DFT results

Q: What does B3LYP-D4/C-PCM with 12 explicit outer waters give for [Ni(C2H5O7P2)(H2O)4]− in water (octahedral, triplet, ligand bound by 2 phosphoryl O, protonated at alcohol O and phosphoryl O; ligand, in any protonation state: 1-hydroxyethane-1,1-diphosphonate)?
A: The average Ni–O bond distance for coordinated phosphoryl groups is 2.077 angstrom, the Ni–water bond distance (avg.) is 2.115 angstrom, the number of hydrogen bonds accepted from the solute by outer-shell water molecules is 7 and the number of hydrogen bonds donated to the solute by outer-shell water molecules is 10.